CdMnTe2 in R3m
functional: MACE-MPA-0 (machine-learned potential)
remark: not the ground state
E_f: -0.32 eV/atom